[r²SCAN+rVV10] MgS (space group P63/mmc): shear modulus = 23 GPa, Young's modulus E = 62 GPa
[r²SCAN+U] TaV3O7 (space group P1): shear modulus = 88 GPa, Young's modulus E = 230 GPa
[r²SCAN+U] PtNiO2 (space group Pmna, No. 53): shear modulus = 49 GPa, Young's modulus E = 134 GPa
[r²SCAN] W3Nb (space group Immm, No. 71): shear modulus = 128 GPa, Young's modulus E = 332 GPa
[r²SCAN+rVV10] In4As3P (space group Pmm2): shear modulus = 30 GPa, Young's modulus E = 77 GPa
[r²SCAN+D4] Cd2TeI2 (space group R-3m, No. 166): shear modulus = 12 GPa, Young's modulus E = 30 GPa
[r²SCAN] VCdAgO4 (space group Pnma, No. 62): shear modulus = 32 GPa, Young's modulus E = 86 GPa
[r²SCAN+rVV10] Sn4Cu8Mg8LiGe4 (space group F-43m, No. 216): shear modulus = 40 GPa, Young's modulus E = 102 GPa
[r²SCAN] TaCaBaN3 (space group P21, No. 4): shear modulus = 31 GPa, Young's modulus E = 83 GPa
[r²SCAN] RuTiYO6 (space group P1, No. 1): shear modulus = 69 GPa, Young's modulus E = 177 GPa
[r²SCAN+rVV10] YCa2AsSe2 (space group Immm, No. 71): shear modulus = 43 GPa, Young's modulus E = 103 GPa
[r²SCAN] HgMg2Se3 (space group P3m1, No. 156): shear modulus = 16 GPa, Young's modulus E = 43 GPa
[r²SCAN] ZrN (space group P63/mmc, No. 194): shear modulus = 175 GPa, Young's modulus E = 427 GPa; vs experiment: ZrN (cubic rocksalt, Fm-3m): shear modulus = 157 GPa; ZrN (fcc, Fm-3m): Young's modulus = 510 GPa
[r²SCAN] Ir4Ru4La3B6 (space group Fmmm, No. 69): shear modulus = 108 GPa, Young's modulus E = 276 GPa
[r²SCAN] Y2Co3Al9 (space group C2/c): shear modulus = 85 GPa, Young's modulus E = 206 GPa
[r²SCAN] InY3Te6 (space group I41/amd, No. 141): shear modulus = 14 GPa, Young's modulus E = 36 GPa
[r²SCAN] Pb2InNa (space group P4/mmm, No. 123): shear modulus = 13 GPa, Young's modulus E = 35 GPa
[r²SCAN] Li3Be3As2P (space group Cmcm): shear modulus = 40 GPa, Young's modulus E = 96 GPa
[r²SCAN] Ti2SiC (space group P63/mmc, No. 194): shear modulus = 129 GPa, Young's modulus E = 311 GPa
[r²SCAN] TaMgLaO5 (space group P4/nmm, No. 129): shear modulus = 45 GPa, Young's modulus E = 119 GPa
[r²SCAN+rVV10] VKCl6 (space group C2/c, No. 15): shear modulus = 10 GPa, Young's modulus E = 25 GPa
[r²SCAN+U] V2SiO4 (space group Pmma, No. 51): shear modulus = 99 GPa, Young's modulus E = 254 GPa
[r²SCAN+rVV10] Ag6PbBr8 (space group Fm-3m): shear modulus = 10 GPa, Young's modulus E = 28 GPa
[r²SCAN] TaOBr3 (space group P42/m): shear modulus = 8 GPa, Young's modulus E = 21 GPa